Calculated properties

Within LDA+SOC, ordered ZrTa$_{0.5}$Nb$_{0.5}$N$_{2}$ (P-6m2) (-0.75% biaxial strain in the (11-20) plane) is found to have a density of states within about 0.2 eV of the Fermi energy of 0.396 states/eV per atom.

Ti$_{4}$WC$_{5}$ (R-3m) (+1.6% biaxial strain in the (0001) plane) was studied in LDA, where its density of states within about 0.2 eV of the Fermi energy equals 0.283 states/eV per atom.

VC (P-6m2) was studied in WC, where its density of states within about 0.2 eV of the Fermi energy equals 0.866 states/eV per atom, its mean carrier speed at the Fermi energy equals 2.539 10⁵ m/s, its spin polarization around the Fermi energy equals -9.37 % and its largest local magnetic moment (spin contribution) equals 0.445 μ_B.

LiAu2Sb2 (I4/mmm) (at 1 GPa) was studied in PBEsol, where its density of states within about 0.2 eV of the Fermi energy equals 0.302 states/eV per atom.

Within PBE, VRuSi (P-62m) is found to have a density of states within about 0.2 eV of the Fermi energy of 1.102 states/eV per atom, a spin polarization around the Fermi energy of 21.75 % and a largest local magnetic moment (spin contribution) of 0.611 μ_B.

Within LDA, Ag$_{3}$BO$_{3}$ (R32) (remark: doubtful: the average over energy may be far from the value at the Fermi level itself, and can even change the other way) is found to have a density of states within about 0.2 eV of the Fermi energy of 0.230 states/eV per atom.

HfTaNb$_{2}$N$_{4}$ (P2/m) (at 7.5 GPa) was studied in r²SCAN, where its density of states within about 0.2 eV of the Fermi energy equals 0.371 states/eV per atom.

rock-salt SnSb (Fm-3m) (+1% uniaxial strain along [001]) was studied in WC, where its density of states within about 0.2 eV of the Fermi energy equals 0.474 states/eV per atom and its mean carrier speed at the Fermi energy equals 13.12 10⁵ m/s.

SrAg2 (Imma) (+1% biaxial strain in the (001) plane) was studied in PBE, where its density of states within about 0.2 eV of the Fermi energy equals 0.376 states/eV per atom and its average in-plane stress (tensile positive) equals 0.537 GPa.

B2 PtAl (-1.5% biaxial strain in the (001) plane) was studied in r²SCAN, where its density of states within about 0.2 eV of the Fermi energy equals 0.323 states/eV per atom, its E$_{strain}$ equals 0.894 meV/atom and its average in-plane stress (tensile positive) equals 0.097 GPa.

ReO$_{3}$ (P6$_{3}$22) (-3% biaxial strain in the (0001) plane) was studied in RPBE, where its density of states within about 0.2 eV of the Fermi energy equals 0.243 states/eV per atom, its E$_{strain}$ equals 20.54 meV/atom and its average in-plane stress (tensile positive) equals -8.847 GPa.

Within PBE+SOC, rock-salt HfC (+1.5% uniaxial strain along [001], other dimensions held) is found to have a density of states within about 0.2 eV of the Fermi energy of 0.138 states/eV per atom, an E$_{strain}$ of 4.165 meV/atom and a uniaxial normal stress (compression negative) of 6.992 GPa.

An atomically thin sheet of HfSnSe$_{2}$Te$_{2}$ was studied in PBE (remark: doubtful), where its density of states within about 0.2 eV of the Fermi energy equals 0.193 states/eV per atom.

GaB3N2Sb2 (Pmm2) was studied in r²SCAN, where its density of states within about 0.2 eV of the Fermi energy equals 0.094 states/eV per atom.

Within PBE, MnP-type FeAs (remark: doubtful) is found to have a density of states within about 0.2 eV of the Fermi energy of 0.275 states/eV per atom.

Within PBEsol, CrTiNbN$_{3}$ (P3m1) (+2% biaxial strain in the (11-20) plane, other dimensions held) is found to have a density of states within about 0.2 eV of the Fermi energy of 0.402 states/eV per atom, a spin polarization around the Fermi energy of -8.85 %, a largest local magnetic moment (spin contribution) of 2.360 μ_B, an E$_{strain}$ of 14.80 meV/atom and an average in-plane stress (tensile positive) of 12.36 GPa.

Be2TaScGa2 (P-3m1) (at 4 GPa) was studied in PBEsol, where its density of states within about 0.2 eV of the Fermi energy equals 0.377 states/eV per atom.

An atomically thin sheet of FeBrCl was studied in PBE, where its density of states within about 0.2 eV of the Fermi energy equals 0.916 states/eV per atom, its spin polarization around the Fermi energy equals -100 % and its largest local magnetic moment (spin contribution) equals 3.590 μ_B.

NdRh3C (Pm-3m) (-0.75% biaxial strain in the (001) plane) was studied in revPBE (remark: doubtful), where its density of states within about 0.2 eV of the Fermi energy equals 0.175 states/eV per atom.

AuMnC$_{2}$O$_{6}$ (R-3) (at 20 GPa) was studied in LDA, where its density of states within about 0.2 eV of the Fermi energy equals 0.356 states/eV per atom, its spin polarization around the Fermi energy equals -99.77 % and its largest local magnetic moment (spin contribution) equals 1.641 μ_B.

Within rVV10, Cu$_{5}$FBr$_{4}$ (I4/mmm) is found to have a density of states within about 0.2 eV of the Fermi energy of 0.094 states/eV per atom.

Ti$_{3}$Mo$_{3}$Ga$_{4}$ (Amm2) was studied in r²SCAN, where its density of states within about 0.2 eV of the Fermi energy equals 0.362 states/eV per atom.

Within r²SCAN, MoN (P6$_{3}$/mmc) (-1.6% biaxial strain in the (0001) plane) is found to have a density of states within about 0.2 eV of the Fermi energy of 0.356 states/eV per atom, an E$_{strain}$ of 12.17 meV/atom and an average in-plane stress (tensile positive) of -12.48 GPa.

Within SCAN, MoB$_{2}$ (P6/mmm) (on the lattice of VB2) is found to have a density of states within about 0.2 eV of the Fermi energy of 0.375 states/eV per atom and a mean carrier speed at the Fermi energy of 7.934 10⁵ m/s.

ordered Ta$_{0.25}$Nb$_{0.75}$N (R-3m) (at 1.5 GPa) was studied in PBE, where its density of states within about 0.2 eV of the Fermi energy equals 0.439 states/eV per atom.

Within optB88-vdW, NbMoSe$_{3}$Te (P3m1) (+2% biaxial strain in the (0001) plane, other dimensions held) is found to have a density of states within about 0.2 eV of the Fermi energy of 0.562 states/eV per atom, an E$_{strain}$ of 9.831 meV/atom and an average in-plane stress (tensile positive) of 3.388 GPa.

AsMn2SbO6 (R3m) (-1.5% biaxial strain in the (0001) plane) was studied in PBE, where its density of states within about 0.2 eV of the Fermi energy equals 0.142 states/eV per atom, its spin polarization around the Fermi energy equals 100 %, its largest local magnetic moment (spin contribution) equals 3.726 μ_B, its E$_{strain}$ equals 4.719 meV/atom and its average in-plane stress (tensile positive) equals -3.634 GPa.

TiN was studied in r²SCAN, where its density of states within about 0.2 eV of the Fermi energy equals 0.409 states/eV per atom and its mean carrier speed at the Fermi energy equals 7.299 10⁵ m/s.

Within PBE, Nb$_{2}$CoCuSn$_{2}$ (P3m1) is found to have a density of states within about 0.2 eV of the Fermi energy of 0.835 states/eV per atom.

Ti$_{2}$Ru$_{4}$NiAl$_{3}$ (P4mm) was studied in PBEsol (remark: doubtful: the k-mesh, or the interpolation on it, may be too coarse), where its density of states within about 0.2 eV of the Fermi energy equals 0.477 states/eV per atom.

NbMoS$_{4}$ (P-6m2) was studied in rVV10, where its density of states within about 0.2 eV of the Fermi energy equals 0.458 states/eV per atom.

Within PBEsol, ordered Hf$_{0.5}$Ti$_{0.5}$N (Pmmn) (+3% biaxial strain in the (001) plane) is found to have a density of states within about 0.2 eV of the Fermi energy of 0.387 states/eV per atom, an E$_{strain}$ of 30.96 meV/atom and an average in-plane stress (tensile positive) of 15.61 GPa.